Simulation summary

Q: What does PBEsol+U give for cubic ordered BaZr₀.₅Ti₀.₅O₃ in Fm3̄m, cubic (remark: doubtful: it includes the strain energy of another functional's geometry)?
A: The energy difference ΔE with respect to the P4/mmm phase is -10.99 meV atom⁻¹.

Q: What does TPSS give for rhombohedral In1 Li1 O2 in R3̄m, rhombohedral (remark: doubtful: it includes the strain energy of another functional's geometry)?
A: The energy difference ΔE with respect to the P4/mmm phase is -250.8 meV atom⁻¹.

Q: What does PBE+D3(BJ) give for rhombohedral Bi1 Na1 S2 in R3̄m, rhombohedral?
A: The energy difference ΔE with respect to the P4/mmm phase is -94.95 meV atom⁻¹.

Q: What does rigid-ion Morse (force field) give for Sr2SnTiO6 in I4/m (remark: doubtful)?
A: The energy difference ΔE with respect to the P4/mmm phase is -8.39 meV atom⁻¹.